DFT results

Within HSE06 with independent particles, at long wavelengths, AgBiS2 [P3121] (wavelength: 248) is found to have a long-wave refractive index by independent particles on HSE06's bands of 3.22 and a long-wave birefringence by independent particles on HSE06's bands of 0.133.